First-principles data

[r2SCAN] VFe4 (Fmmm), (111) surface: E_surf = 2.7 J m-2
[r2SCAN] (001) K3NO3 surface (I4cm): E_surf = 0.3 J m-2